Crystal; Case; Method; Remark; Mean static dielectric constant at fixed strain; Orientationally averaged ε∞; Lowest eigenvalue of the clamped static dielectric tensor; Intermediate principal static dielectric constant at constant strain; Highest principal static relative permittivity at constant strain
Ca-doped m-ZrO₂ (space group P21/c), 3.12 cat.% Ca, with 1.56% compensating and 1.56% uncompensated vacancies on the O sites; fully relaxed, single Zr₃₁CaO₆₂ SQS; DFT (r2SCAN); not checked against measurements; 20.0; 4.98; 16.7; 20.9; 22.4